Simulation summary

Crystal & Symmetry & System & Theory & Remark & Surface energy [J/m²] \\
\hline
(010)-oriented monoclinic VMoAs$_{4}$ surface & Cm, no. 8 & 8.2-Å-thick slab & HSE12s & doubtful: it includes the strain energy of another functional's geometry & 1.55 \\
(001)-oriented monoclinic AuHgS surface & C2/m, no. 12 & 12.9-Å-thick slab & DFT (LDA) & doubtful: it includes the strain energy of another functional's geometry & 0.71 \\
(110)-oriented cubic CaLaAuZn surface & F$\bar{4}$3m, no. 216 & 10.3-Å-thick slab & DFT (r2SCAN) & - & 0.80 \\
(100)-oriented tetragonal NaAlSi surface & P4/nmm, no. 129 & 12.3-Å-thick slab & r²SCAN+D3(BJ) & doubtful: it includes the strain energy of another functional's geometry & 0.82 \\
PbCdSn2Te4 & C2/m & (010) surface, 4.4 Å film & DFT-PBEsol & - & 0.21 \\
(11$\bar{2}$0)-oriented rhombohedral Ga$_{3}$AlAs$_{3}$Sb surface & R3m, no. 160 & 6.1-Å-thick slab & hybrid DFT (HSE06) & - & 0.67 \\
Sc4Te4Se & C2/m & (110) surface, 3.8 Å film & SG4 & doubtful: it includes the strain energy of another functional's geometry & 0.69 \\
(100)-oriented orthorhombic W$_{2}$B$_{3}$ surface & Imm2, no. 44 & 12.1-Å-thick slab & PET-OMAD-S (machine-learned potential) & - & 3.48 \\
Mg3Ga & P-6m2 & (11-20) surface, 9.5 Å film & MACE-MPA-0 (machine-learned potential) & - & 0.67 \\
Hf5Rh4Cu & P4/mmm & (110) surface, 9.2 Å film & DFT-PBEsol & - & 1.78 \\
(100)-oriented tetragonal Ba$_{4}$SbTe$_{2}$Br surface & I4/mmm, no. 139 & 13.8-Å-thick slab & hybrid DFT (HSE06) & - & 0.27 \\
(100)-oriented tetragonal SrMoNiP$_{2}$ surface & I$\bar{4}$m2, no. 119 & 7.8-Å-thick slab & hybrid DFT (HSE06) & doubtful: it includes the strain energy of another functional's geometry & 1.39 \\
(010)-oriented monoclinic Zn$_{5}$S$_{2}$SeTe$_{2}$ surface & Cm, no. 8 & 8.1-Å-thick slab & Stillinger-Weber (force field) & - & 0.88 \\
(10$\bar{1}$1)-oriented hexagonal uranium sesquinitride surface & - & 8.3-Å-thick slab & DFT (r2SCAN) & - & 1.27 \\
(11$\bar{2}$0)-oriented hexagonal Y$_{2}$NiAs$_{2}$ surface & P6$_{3}$/mmc, no. 194 & 6.1-Å-thick slab & hybrid DFT (HSE06) & doubtful: it includes the strain energy of another functional's geometry & 1.48 \\
monoclinic SrPO$_{3}$F (strontium monofluorophosphate) & P2$_{1}$/c, no. 14 & (001) slab, 10.3-Å-thick slab & DFT-PBEsol & - & 0.31 \\
beta-BiFeO3 & Pnma & (100) surface, 5.5 Å film & r²SCAN+rVV10 & not the ground state & 0.84 \\
(100)-oriented tetragonal IrRhNi$_{2}$ surface & I$\bar{4}$m2, no. 119 & 7.2-Å-thick slab & MS1 & doubtful: it includes the strain energy of another functional's geometry & 2.81 \\
(100)-oriented tetragonal RhCoP surface & P4/nmm, no. 129 & 14.0-Å-thick slab & hybrid DFT (HSE06) & doubtful: it includes the strain energy of another functional's geometry & 2.23 \\
(110)-oriented tetragonal Ti$_{4}$AgAl$_{5}$ surface & P4/mmm, no. 123 & 4.0-Å-thick slab & hybrid DFT (HSE06) & doubtful: it includes the strain energy of another functional's geometry & 1.68 \\
CsPbAs & R3m & (010) surface, 6.5 Å film & SG4 & doubtful: it includes the strain energy of another functional's geometry & 0.27 \\
(101)-oriented tetragonal Ca$_{5}$Ag$_{4}$Zn surface & P4/mmm, no. 123 & 14.3-Å-thick slab & hybrid DFT (HSE06) & doubtful: it includes the strain energy of another functional's geometry & 0.76 \\
(10$\bar{1}$1)-oriented rhombohedral Au$_{2}$Sn$_{3}$ surface & R$\bar{3}$c, no. 167 & 11.7-Å-thick slab & DFT (LDA) & doubtful: it includes the strain energy of another functional's geometry & 0.62 \\
(11$\bar{2}$0)-oriented rhombohedral CoCu$_{6}$Al surface & R$\bar{3}$m, no. 166 & 10.1-Å-thick slab & SevenNet-l3i5 (machine-learned potential) & - & 1.55 \\
(100)-oriented tetragonal TaV$_{2}$Co$_{5}$ surface & I4/mmm, no. 139 & 7.2-Å-thick slab & DFT (r2SCAN) & doubtful: it includes the strain energy of another functional's geometry & 3.17 \\
MgScS2 & R-3m & (11-20) surface, 7.2 Å film & hybrid DFT (HSE06) & doubtful: it includes the strain energy of another functional's geometry & 1.04 \\
(010)-oriented orthorhombic W$_{7}$Ag surface & Cmmm, no. 65 & 8.9-Å-thick slab & vdW-DF3-opt1 & doubtful: it includes the strain energy of another functional's geometry & 3.09 \\
TiNb2Mo3 & P4/mmm & (110) surface, 4.5 Å film & BEEF-vdW & doubtful: it includes the strain energy of another functional's geometry & 2.54 \\
InSn2Sb & I-42d & (110) surface, 4.6 Å film & mBEEF & doubtful: it includes the strain energy of another functional's geometry & 0.49 \\
(11$\bar{2}$0)-oriented rhombohedral Ga$_{3}$Al$_{2}$P$_{4}$Sb surface & R3m, no. 160 & 7.9-Å-thick slab & hybrid DFT (HSE06) & - & 0.70 \\
Ti10Sn7 & P-31m & (10-11) surface, 8.7 Å film & DFT-PBEsol & - & 1.55 \\
CaPdAs2 & Cmcm & (001) surface, 4.6 Å film & optB88-vdW & doubtful: it includes the strain energy of another functional's geometry & 0.59 \\